DFT results

crystal; space group; theory; remark; result
InCoLa; C2/m; r²SCAN; -; "volume dependence of the magnetic moment, ∂ln m/∂ln V 2.68; bulk modulus −V(∂P/∂V) 59.1 GPa"
Fe3Co; P4/nmm; r²SCAN; -; bulk modulus B_0 192 GPa
Rb2UPu2Se6; C2/m; r2SCAN+rVV10 shifted to the HSE06 gap; -; "refractive index at 589 nm for light polarized nearly perpendicular to the ab plane 2.16; n(589 nm) at 4° from the a axis 3.16; RI at 589 nm (along b) 3.49"
K2CeMgSe4; P2/m; r2SCAN+rVV10; -; "avg. Bader vol. (K) 21.3 Å³; avg. Bader vol. (Ce) 19.4 Å³; avg. Bader vol. (Mg) 6.5 Å³; avg. Bader vol. (Se) 38.6 Å³"
Sn2SBrCl; P2/c; r2SCAN+rVV10; -; "Sn–Cl nearest-neighbor distance 2.62 angstrom; Sn–S nearest-neighbor distance 2.63 angstrom; Sn–Br nearest-neighbor distance 3.15 angstrom"
Pt4ZrMg3; P4/mmm; r²SCAN; -; "per-atom electron population of the occupied Zr(4d) states 3.0; Zr 4d-band center vs. E_F (occupied states) -2.89 eV; per-atom electron population of the occupied Pt(5d) states 9.3; Pt 5d-band center vs. E_F (occupied states) -3.65 eV"
Sn2TeSe3; Pm; r2SCAN+rVV10; -; "m*_h,b 0.17 mₑ; valence-band hole effective mass at an angle of 16° to the reciprocal axis a* 1.4 mₑ; hole effective mass at 16 degrees from the crystallographic c direction 8.3 mₑ"
Fe6VGe; P4/mmm; r²SCAN; -; "per-atom electron population of the occupied V(3d) states 3.9; V 3d-band center vs. E_F (occupied states) -2.71 eV; per-atom electron population of the occupied Fe(3d) states 6.8; Fe 3d-band center vs. E_F (occupied states) -2.75 eV; per-atom electron population of the occupied Ge(4s) states 1.5; Ge 4s-band center vs. E_F (occupied states) -10.12 eV"
WCoSr2O6; P21/c; r2SCAN+U; -; bulk modulus B_0 149 GPa
Hf2In5; P4/mbm; r²SCAN; -; "reflectance trough wavelength 440 nm; dip reflectance 51 %"
EuCrO5H; P21/c; r²SCAN; -; "hole effective mass at 11 degrees from the crystallographic c direction 23 mₑ; m*_h,b 37 mₑ; valence-band hole effective mass at an angle of 11° to the reciprocal axis a* 41 mₑ"
Fe3Mn; Fm-3m; r²SCAN; -; net magnetization 2.92 μ_B/atom
ZrMg; Pmmn; r²SCAN; -; "per-atom electron population of the occupied Zr(4d) states 3.3; Zr 4d-band center vs. E_F (occupied states) -1.32 eV"
InZn7La2; P-4m2; r²SCAN; metallic, and in good metals electrons carry most of the heat; "Wiedemann–Franz electronic thermal conductivity at 300 K 20 W/mK; bulk modulus divided by modulus of rigidity 1.93; P-wave velocity V_P 4.23 km/s; v_t 2.34 km/s; v_m 2.61 km/s; Debye temperature 285 K; κ_ph,min 0.67 W/mK"
K2MnHfSe4; P2/m; r2SCAN+rVV10; -; "m*_h,b 0.57 mₑ; valence-band hole effective mass at an angle of 3° to the reciprocal axis a* 4.0 mₑ; hole effective mass at 3 degrees from the crystallographic c direction 15 mₑ"
Sc8C4O; R-3m; r²SCAN; -; "Sc–C nearest-neighbor distance 2.27 angstrom; Sc–O nearest-neighbor distance 2.36 angstrom"
TaAuCs2S4; Fddd; r2SCAN+rVV10; -; mean atomic volume 31.3 A^3/atom
NiCsS; C2/m; r2SCAN+rVV10; -; "optical absorption per unit volume of a small spherical particle in water between 400 and 700 nm 11 μm²/μm³; optical absorption per unit volume of a small spherical particle in water between 700 and 1350 nm 11 μm²/μm³"
Pd3As2O8; P-1; r²SCAN; -; bulk modulus B_0 48 GPa
VTaP; Pnma; r²SCAN; -; "real part of the dielectric constant at a wavelength of 633 nm -0.33; Im(ε) at 633 nm 25"
InPb4Sb3O13; R3m; r²SCAN; -; mean atomic volume 14.3 A^3/atom
Sn3LaBa; Cmcm; r²SCAN; -; "Im ε_inter at ħω = 3 eV 13; Im ε_inter at ħω = 5 eV 7.1"
GaSr3N3; Pnma; r²SCAN; -; "electron mass parallel to the b-axis 0.18 mₑ; electron effective mass along c 0.36 mₑ; electron effective mass m_e* along the a direction 0.42 mₑ"
C20H16Cd2N10O16; P-1; r2SCAN+rVV10; -; "energy above the convex hull 388 meV per atom; cohesive energy per atom 4.85 eV atom⁻¹; mass per unit volume 2.34 g/cm³"
WNbTa; Fmm2; r²SCAN; -; mean atomic volume 17.2 A^3/atom
Ba3GeN; C2/m; r2SCAN+rVV10; -; bulk modulus B_0 26 GPa
Ga2Cu3; C2/m; r²SCAN; -; "electric field gradient V_zz at Ga 2.38 ×10²¹ V/m²; gallium electric field gradient (EFG) asymmetry parameter 0.82; Ga NQCC (absolute value) 9.84 MHz; highest pure quadrupole resonance frequency of gallium 5.44 MHz"
AlAg3Ca2; Fmmm; r²SCAN; -; mean atomic volume 23.2 A^3/atom
SrCaAg2Sb2; P-3m1; r2SCAN+rVV10; -; formation energy -0.83 eV atom⁻¹
N8H8NaRhO12; Fm-3; HSE; -; "calculated direct gap E_g^dir 4.56 eV; calculated band gap with SOC 4.47 eV"
RbLaSe4; P4/nbm; r2SCAN+rVV10; -; "mean net atomic charge of Rb from Bader analysis 0.81 e; mean net atomic charge of La from Bader analysis 1.81 e; mean net atomic charge of Se from Bader analysis -0.66 e"
Cu2Pt7Ca3; R-3m; r²SCAN; -; "avg. Bader vol. (Ca) 13.0 Å³; avg. Bader vol. (Pt) 21.3 Å³; avg. Bader vol. (Cu) 12.7 Å³"